First-principles data

DFT-PBEsol predicts that ScHfGaGe3 in Amm2 has a magnetic moment of 0.00 Bohr magnetons per atom.

r2SCAN+rVV10 predicts that tetragonal KSrTa2O6 in P4/mmm has a magnetic moment of 0.00 Bohr magnetons per atom.

DFT (r2SCAN) predicts that orthorhombic strontium magnesium fluoride in Cmc21 has a magnetic moment of 0.00 Bohr magnetons per atom.

DFT (r2SCAN) predicts that LiBa3Ru2O9 in Cmcm (remark: the magnetic order is undecided) has a magnetic moment of 0.00 Bohr magnetons per atom.

r2SCANh gives monoclinic YBi12Sc11O48 in C2 a magnetic moment of 0.00 Bohr magnetons per atom.

DFT (r2SCAN) predicts that monoclinic NdIO5 in C2/c (remark: 4f moments left out) has a magnetic moment of 0.00 Bohr magnetons per atom.

r2SCAN+rVV10 gives cubic Pr4RuAg in F-43m (remark: 4f moments left out) a magnetic moment of 0.00 Bohr magnetons per atom.

DFT (r2SCAN) predicts that PdZnIn in Cmcm has a magnetic moment of 0.00 Bohr magnetons per atom.

r2SCAN+U predicts that monoclinic Ba2Ti3Nb4O18 in P21/c has a magnetic moment of 0.00 Bohr magnetons per atom.

DFT (r2SCAN) predicts that La2Ni3Zn in R-3m has a magnetic moment of 0.00 Bohr magnetons per atom.

r2SCAN+rVV10 predicts that orthorhombic Sc5As2S in Pnma has a magnetic moment of 0.00 Bohr magnetons per atom.

DFT (r2SCAN) gives cubic Al31Si in Pm-3m a magnetic moment of 0.00 Bohr magnetons per atom.

r2SCAN+U predicts that rhombohedral Ni8Sn7V(BO3)16 in R-3 (remark: the magnetic order is undecided) has a magnetic moment of 0.01 Bohr magnetons per atom.

DFT (r2SCAN) predicts that monoclinic CaAu3Ga3 in P21/m has a magnetic moment of 0.00 Bohr magnetons per atom.

DFT (r2SCAN) predicts that orthorhombic Y7Ru2Te2 in Imm2 has a magnetic moment of 0.15 Bohr magnetons per atom.

DFT (r2SCAN) predicts that low-temperature monoclinic BaBiO3 in P21/c has a magnetic moment of 0.00 Bohr magnetons per atom.